First-principles data

r²SCAN+rVV10 shifted to the HSE06 gap predicts that HgAg2Br3Cl in Cm has a refractive index at 49° from [001] at a wavelength of 589 nm of 2.21, a nb(589 nm) of 2.27 and a RI at 589 nm (vibration direction 24° from a) of 2.51.